First-principles data

Fm-3m YSe(100) on Fm-3m NiO(100) / r2SCAN+rVV10 (remark: this method failed a lab check: work of separation) / ideal work of separation (W_sep): 1.73 J/m²
Co (100) (Fm-3m) on top of CaTiO3 (010) (Pnma) / r2SCAN+rVV10 (remark: this method failed a lab check: work of separation) / ideal work of separation (W_sep): 1.79 J/m²
P42/mnm RuO2(110) on Pnnm CrB4(100) / r2SCAN+rVV10 / ideal work of separation (W_sep): 3.80 J/m² / shortest distance across the interface: 1.42 Å / ΔΦ (RuO2 relative to CrB4): 1.72 eV
TaRu (101) (P4/mmm) on top of ZnSb2O6 (100) (P42/mnm) / r2SCAN+rVV10 (remark: this method failed a lab check: work of separation) / ideal work of separation (W_sep): 4.54 J/m²
CuAlS2 (101) (I-42d) on top of Ca2SiO4 (010) (Pnma) / r2SCAN+rVV10 / ideal work of separation (W_sep): 1.79 J/m² / shortest distance across the interface: 1.76 Å / dipole potential step across the interface: 2.89 eV
Mo2C (010) (Pbcn) on top of InGaZnO4 (11-20) (R3m) / r2SCAN+rVV10 (remark: this method failed a lab check: work of separation) / ideal work of separation (W_sep): 2.49 J/m²
anatase-type TiO2 (001)/Cd (0001) interface / r2SCAN+rVV10 (remark: this method failed a lab check: a work of adhesion's change between two substrates) / separation work: 0.60 J/m² / adhesion energy Wad (capped at twice the metal's surface energy): 0.60 J/m² / equilibrium wetting angle θeq: 72 deg
bilayer with GeH on top of MoSSe / r2SCAN+rVV10 with HSE06 band edges (remark: this method failed a lab check: barrier for holes) / valence-band edge of MoSSe above that of GeH: -0.474 eV